Calculated properties

Compound  Space group  Case  Theory  Result  experiment
cubic silicon (Si)  #206  Mo_{Si} defect, 1 out of 64  r2SCAN  lattice constant a 6.643 Å; mean distance from the doped site to its 4 nearest neighbours 2.475 Å; change in volume per atom -0.178 %  -
monoclinic AlInSc4N6  #10  Cd_{Al} defect, 1 out of 4  r2SCAN  lattice constant a 5.527 Å; lattice constant b 3.191 Å; lattice constant c 7.693 Å; mean distance from the doped site to its 6 nearest neighbours 2.363 Å; change in volume per atom 1.861 %  -
rhombohedral CrTiMn2Te6  #146  Sn_{Mn} defect (next to 6 Te and 1 Ti), 1 out of 8  PBEsol  lattice constant a 6.865 Å; lattice constant c 17.66 Å; mean distance from the doped site to its 7 nearest neighbours 2.962 Å; change in volume per atom 3.493 %  -
Ni7Nb6  -  (10-11)-cut slab, thickness t ≈ 8 Å  PBEsol  lattice constant a 4.819 Å; lattice constant b 17.60 Å; mean distance to the nearest neighbour 2.491 Å; height between the outermost atoms 7.491 Å  -
orthorhombic Ti4La3SrO12  #25  Cl_{O} defect (site 2 of 6), 1 out of 24  r2SCAN  lattice constant a 5.575 Å; lattice constant b 8.024 Å; lattice constant c 5.618 Å; mean distance from the doped site to its 2 nearest neighbours 2.327 Å; change in volume per atom 3.379 %  -
hexagonal Ir3Ca5O12  #189  B_{O} defect (5-fold site), 1 out of 24  r2SCAN  lattice constant a 9.448 Å; lattice constant c 3.213 Å; mean distance from the doped site to its nearest neighbour 1.797 Å; change in volume per atom 2.015 %  -
stillwellite-type barium borophosphate  -  -  HSE06  lattice constant a 7.134 Å; lattice constant c 6.991 Å  a = 7.133, c = 7.037 Å (trigonal)
trigonal Zn2Au2Ba3P4  #164  Hg_{Zn} defect, 1 out of 8  r2SCAN  lattice constant a 4.336 Å; lattice constant c 16.56 Å; mean distance from the doped site to its 4 nearest neighbours 2.678 Å; change in volume per atom 0.699 %  -
hexagonal Ga2Ni4ZrLa  #187  Fe_{Ni} defect (10-fold site), dopant: Fe, 25%  r2SCAN  lattice constant a 4.153 Å; lattice constant c 8.952 Å; mean distance from the doped site to its 10 nearest neighbours 2.750 Å; change in volume per atom 3.469 %  -
cubic CoV3  #223  -  r2SCAN  lattice constant a 4.620 Å; density 7.131 g/cm³; mean distance to the nearest neighbour 2.378 Å; mean distance from Co to its 12 nearest neighbours 2.583 Å  a = 4.675 Å (cubic)
tetragonal CrLi2F6  #136  Pd_{Li} defect, 1 out of 8  r2SCAN  lattice constant a 4.611 Å; lattice constant c 8.960 Å; mean distance from the doped site to its 6 nearest neighbours 2.110 Å; change in volume per atom 3.928 %  -
Mg2MnCl6  -  sheet  r2SCAN  lattice constant a 3.655 Å; lattice constant b 19.00 Å; height between the outermost atoms 2.765 Å  -
SnGe4Se3Te2  P1  -  PBEsol  lattice constant a 4.067 Å; lattice constant b 4.067 Å; lattice constant c 17.16 Å  -
CoAg  P-3m1  Au substituting for Ag, 1 in 18  PBEsol  lattice constant a 2.692 Å; lattice constant c 8.751 Å; mean distance from the doped site to its 12 nearest neighbours 2.764 Å; change in volume per atom 0.163 %  -
triclinic La6P3As2Bi  #2  -  r2SCAN  lattice constant a 4.373 Å; lattice constant b 8.819 Å; lattice constant c 9.825 Å  -
Ag5InF8  I-4  -  r2SCAN  lattice constant a 7.119 Å; lattice constant c 7.281 Å  -
orthorhombic Al4Cu3AgTi4  #38  -  r2SCAN  lattice constant a 8.141 Å; lattice constant b 5.098 Å; lattice constant c 8.713 Å  -
ScAgCr2O8  I-4m2  W substituting for Cr (site 2 of 2), 1 in 6  r2SCAN  lattice constant a 7.011 Å; lattice constant c 6.146 Å; mean distance from the doped site to its 4 nearest neighbours 1.776 Å; change in volume per atom 2.081 %  -
BaGa2Se4  Cccm  I substituting for Se (site 1 of 2), 1 in 16  r2SCAN  lattice constant a 6.367 Å; lattice constant b 11.45 Å; lattice constant c 11.53 Å; mean distance from the doped site to its 2 nearest neighbours 2.839 Å; change in volume per atom 2.051 %  -
In2GaAl3P6  Pm  -  r2SCAN  lattice constant a 6.875 Å; lattice constant b 3.966 Å; lattice constant c 9.726 Å  -
triclinic Pb4S2SeTe  #2  Bi_{Te} defect, 1 out of 4  r2SCAN  lattice constant a 4.352 Å; lattice constant b 7.539 Å; lattice constant c 15.11 Å; mean distance from the doped site to its 6 nearest neighbours 3.180 Å; change in volume per atom -0.235 %  -
Zr3Pt2AuAl3  P31m  Ni substituting for Pt, 1 in 6  r2SCAN  lattice constant a 6.814 Å; lattice constant c 3.994 Å; mean distance from the doped site to its 9 nearest neighbours 2.713 Å; change in volume per atom -1.097 %  -
CsCl-type cobalt aluminide  -  Pb_{Al} defect, 1 out of 16  r2SCAN  lattice constant a 2.852 Å; mean distance from the doped site to its 8 nearest neighbours 2.537 Å; change in volume per atom 3.076 %  -
RhPtNiAl3  P4mm  Fe substituting for Al (next to 5 Al, 4 Ni and 4 Pt), 1 in 12  PBEsol  lattice constant a 2.905 Å; lattice constant c 9.259 Å; mean distance from the doped site to its 13 nearest neighbours 2.695 Å; change in volume per atom -0.388 %  -